Formula  Space group  Case  Functional  Spin density integrated over the atom's Voronoi cell [electrons]
α-quartz SiO₂  P3₂21, #154  B–Ge complex (B_Si–Ge_Si), charge 0, spin 1/2, about C1 symmetry, nucleus: Si with 4 O at 1.61 to 1.62 Å, 3.92 Å from the atom with the most spin  r2SCAN on HSE06 geometries  0.000